Calculated properties

Compound  System  Method  Remark  ⁶⁷Zn NMR quadrupolar coupling parameter C_Q [MHz]
am-InGaZnO4  Zn atom (bonded to 4 O; 3.95 Å from the defect) at interstitial H (charge -1; as a hydroxyl; nearest metals Zn at 2.2 Å, Zn at 2.4 Å, In at 2.8 Å, Ga at 2.9 Å and Zn at 3.1 Å)  LAK on r²SCAN geometries  such values missed their lab check; a learned potential made the glass; metals trap two of the electrons, and in HSE06 such forms are almost never as stable as charge +1; includes a lasting rearrangement of the glass  31.6